Calculated properties

## substrate-free ZrO<sub>2</sub> film with a thickness of 8 cation layers, cut parallel to the (011) plane of the polar Pca21 crystal, polar axis c, with 3 H2O taken up on each face per 38 Å² cell
one-shot HSE06 on r2SCAN+rVV10 orbitals and geometries results
remark: not checked against measurements
bulk energy difference ΔE, parent phase minus monoclinic (P21/c) phase: 62.4 meV per cation

## a free-standing (100) film of 8 cation layers cut from tetragonal (P42/nmc) Hf0.5Zr0.5O2, indexed on a 3.6 × 3.6 × 5.2 Å cell, Hf and Zr in alternate planes, with 3 × (O replaced by 2 F) on each face per 37 Å² cell
r2SCAN+rVV10 results
remark: not checked against measurements
bulk energy difference ΔE, parent phase minus monoclinic (P21/c) phase: 94.5 meV per cation

## a free-standing (111) film of 5 cation layers cut from polar orthorhombic (Pca21) HfO2, polar axis c, with 4 HF taken up on each face per 45 Å² cell
r2SCAN+rVV10 results
remark: not checked against measurements
bulk energy difference ΔE, parent phase minus monoclinic (P21/c) phase: 44.8 meV per cation